formula	case	method	remark	energy of the adsorbed products relative to the separated reactants [eV]	ΔE<sub>rxn</sub> (separated reactants → separated products) [eV]
non-crystalline HfO<sub>2</sub> with 6.7 surface OH groups per square nanometer	reaction O-H* + Hf(OiPr)4 → O-Hf(OiPr)3* + iPrOH (Hf(OiPr)4 = tetraisopropoxohafnium) at a full inhibitor layer of aniline (bound by aniline + OH* → C6H6N* + H2O; 4.2 per nm²), slab cell with a surface area of 1.19 nm²	optB88-vdW//r2SCAN+rVV10	not checked against measurements; a surface atom is drawn up, over an unknown barrier; one patch of a glass that a learned potential made	-0.49	0.25